monoclinic Sc6AuIn3 [P21/m]
functional: r²SCAN
average Bader charge of Sc: 1.31 e
average Bader charge of Au: -2.70 e
average Bader charge of In: -1.72 e

tetragonal MoMn2GeN [P4/mmm]
functional: r²SCAN
average Bader charge of Mo: 0.77 e
average Bader charge of Mn: 0.79 e
average Bader charge of Ge: -0.72 e
average Bader charge of N: -1.63 e

monoclinic NaAg2I3 [Cc]
functional: r2SCAN+rVV10
average Bader charge of Na: 0.85 e
average Bader charge of Ag: 0.34 e
average Bader charge of I: -0.51 e

tetragonal FeAl2S4 (iron thioaluminate) [I-4]
functional: r²SCAN
average Bader charge of Fe: 1.10 e
average Bader charge of Al: 2.34 e
average Bader charge of S: -1.45 e

Ga(NH3)3F3 [P21/c]
functional: r2SCAN+rVV10
average Bader charge of Ga: 2.02 e
average Bader charge of N: -1.24 e
average Bader charge of H: 0.46 e
average Bader charge of F: -0.81 e

triclinic CoTi(PO4)2 [P-1]
functional: r2SCAN+U
average Bader charge of Co: 1.51 e
average Bader charge of Ti: 2.45 e
average Bader charge of P: 3.88 e
average Bader charge of O: -1.46 e

Li2ZnSn2 [I41/amd]
functional: r²SCAN
average Bader charge of Li: 0.87 e
average Bader charge of Zn: -0.37 e
average Bader charge of Sn: -0.69 e

hexagonal Hf3RhCu2Al3 [P-62m]
functional: r²SCAN
average Bader charge of Hf: 1.52 e
average Bader charge of Rh: -3.66 e
average Bader charge of Cu: -2.36 e
average Bader charge of Al: 1.27 e

cubic TaFe4Pd [F-43m]
functional: r²SCAN
average Bader charge of Ta: 1.20 e
average Bader charge of Fe: -0.12 e
average Bader charge of Pd: -0.71 e

orthorhombic CsGeB3O7 [Pna21]
functional: r²SCAN
average Bader charge of Cs: 0.92 e
average Bader charge of Ge: 2.52 e
average Bader charge of B: 2.43 e
average Bader charge of O: -1.53 e

monoclinic GeTe2 (germanium ditelluride) [C2/c]
functional: r2SCAN+rVV10
average Bader charge of Ge: 0.45 e
average Bader charge of Te: -0.22 e

tetragonal Ba10NiTi8NbO30 [I4/mmm]
functional: r2SCAN+U
average Bader charge of Ba: 1.58 e
average Bader charge of Ni: 1.44 e
average Bader charge of Ti: 2.35 e
average Bader charge of Nb: 2.77 e
average Bader charge of O: -1.29 e

tetragonal Y4Mg3Rh [P4/mmm]
functional: r²SCAN
average Bader charge of Y: 1.15 e
average Bader charge of Mg: -0.74 e
average Bader charge of Rh: -2.37 e

monoclinic Pd7Pt5 [C2/m]
functional: r²SCAN
average Bader charge of Pd: 0.09 e
average Bader charge of Pt: -0.13 e

SnW(PO4)2 [C2/m]
functional: r2SCAN+U
average Bader charge of Sn: 1.62 e
average Bader charge of W: 2.64 e
average Bader charge of P: 3.88 e
average Bader charge of O: -1.50 e

B2 ZrZn
functional: r²SCAN
average Bader charge of Zr: 1.10 e
average Bader charge of Zn: -1.10 e